DFT results

* KNaAu (space group Pnma): r2SCAN minimum plasma energy over polarizations 2.68 eV, integrated solar absorptance A$_{sol}$ of an optically flat surface 47 %, LSPR quality factor −ε′/ε″ (λ = 633 nm) 1.01, reflectance at 633 nm 58 %, visible light transmittance of a film 10 nm thick 74 %
* Na4SnSb3 (space group Pmm2): r2SCAN+rVV10 minimum plasma energy over polarizations 2.14 eV, integrated solar absorptance A$_{sol}$ of an optically flat surface 43 %, LSPR quality factor −ε′/ε″ (λ = 633 nm) 0.59, reflectance at 633 nm 53 %
* NiSeI (space group Pmmn): r2SCAN+rVV10 minimum plasma energy over polarizations 0.79 eV, integrated solar absorptance A$_{sol}$ of an optically flat surface 51 %, LSPR quality factor −ε′/ε″ (λ = 633 nm) 0.00, reflectance at 633 nm 50 %, difference in %R between polarizations (λ = 633 nm) 16 points, visible light transmittance of a film 10 nm thick 40 %
* Sc3Ti2N5 (space group I4/mmm): r2SCAN minimum plasma energy over polarizations 4.17 eV, integrated solar absorptance A$_{sol}$ of an optically flat surface 50 %, LSPR quality factor −ε′/ε″ (λ = 633 nm) 0.00, reflectance at 633 nm 11 %, visible light transmittance of a film 10 nm thick 70 %, difference in %R between polarizations (λ = 633 nm) 3 points
* IrI4F2 (space group I4/mmm): r2SCAN minimum plasma energy over polarizations 1.55 eV, integrated solar absorptance A$_{sol}$ of an optically flat surface 60 %, LSPR quality factor −ε′/ε″ (λ = 633 nm) 0.52, reflectance at 633 nm 42 %, visible light transmittance of a film 10 nm thick 68 %
* SrCu2Ga (space group R-3m): r2SCAN minimum plasma energy over polarizations 2.47 eV, integrated solar absorptance A$_{sol}$ of an optically flat surface 33 %, LSPR quality factor −ε′/ε″ (λ = 555 nm) 0.80, reflectance at 555 nm 58 %, visible light transmittance of a film 10 nm thick 53 %, difference in %R between polarizations (λ = 555 nm) 27 points
* TlIBr (space group I$\bar{4}$m2): r2SCAN+rVV10 minimum plasma energy over polarizations 0.13 eV, integrated solar absorptance A$_{sol}$ of an optically flat surface 60 %, LSPR quality factor −ε′/ε″ (λ = 633 nm) 0.00, reflectance at 633 nm 41 %, difference in %R between polarizations (λ = 633 nm) 79 points